Simulation summary

Compound, Space group, System, Theory, Work function Φ [eV]
(100) MnNi3Ga surface, C2/c, -, r²SCAN, 4.7
CaCu6Ge2, P4/mmm, (102) surface, r²SCAN, 4.2
TlHfTe2, P-3m1, (10-13) surface, r²SCAN, 3.6
Ta4CN, P-3m1, (01-11) surface, r²SCAN, 4.4
(10-14) Ti3Nb3Sn2 surface, R32, -, r²SCAN, 3.9
(001) Sc2SiS surface, I4_1/amd, -, r²SCAN+rVV10, 4.2
(110) RuSi2 surface, Cmce, -, r²SCAN, 5.0
(0001) TaGeSi surface, P3_212, -, r²SCAN, 4.4